Task: estimate the LDA result for monoclinic ordered Al₂S₂Te₀.₅Se₀.₅ (Cm).
Answer: me* 0.51 m0

Task: estimate the r²SCAN result for trigonal Ca₃Cd₂Cu₂As₄ (P3̄m1).
Answer: me* 0.75 m0

Q: What does r²SCAN give for In4NAs3 (R3m) (-1.6% biaxial strain in the (0001) plane)?
A: The V/N is 25 A^3/atom.

Q: What does GGA-PBEsol give for CaZn2P2 (P-3m1) (remark: without LO-TO splitting)?
A: The ω_max(Γ) is 298 1/cm.

Q: What does GGA-PBEsol give for rhombohedral CsKS (R3̄m)?
A: The harmonic mean of the directional hole effective masses is 2.981 m0, the G_VRH is 7.80 GPa, the E_Hill is 20.33 GPa, the c11 is 26.32 GPa and the c12 is 11.93 GPa.

Task: estimate the GGA-PBEsol result for BaZn4GeSi2 (P4/mmm).
Answer: incompressibility 72 GPa

Task: estimate the rVV10 result for In3Ga5Se5S3 (P3m1) (+0.75% biaxial strain in the (0001) plane).
Answer: lowest Γ-point phonon frequency excluding acoustic modes (imaginary reported as negative) 13.42 1/cm

Q: What does r2SCAN+rVV10 give for CoGaSn (F-43m)?
A: The ΔHf is 0.0 eV/atom.